When LiMo2S4F (space group P3m1, #156) is calculated with r2SCAN+rVV10, the formation enthalpy is -1.49 eV per atom. We ran r2SCAN meta-GGA on Mg4Sb2O9 (space group P-3c1) and found that its formation enthalpy is -2.38 eV per atom.